Computed values

w-aluminium nitride, Al-site Au (AuAl), defect charge +1, spin magnetic moment 3 μ_B; DFT (PBEsol) (remark: from a small supercell, whose images affect the defect strongly); d_Au–N (3 nearest N) 2.10 Å; Au–N bond-stretching force constant (3 nearest N neighbours) 6.2 eV/Å²; d(Au–N) for the 4th nearest N atom 2.12 Å; spring constant along the line from gold to the 4th closest nitrogen atom 5.4 eV/Å²